| crystal | space group | system | method | remark | result |
|---|---|---|---|---|---|
| triclinic CuAgAl₂S₂Te₂ | P1, triclinic | - | GAM | doubtful | orientationally averaged effective hole mass (harmonic average) 0.511 mₑ |
| MgLa3Al2 | P4/mmm | (110) surface, 7.9 Å film | HSE06 | - | work function φ 3.14 eV |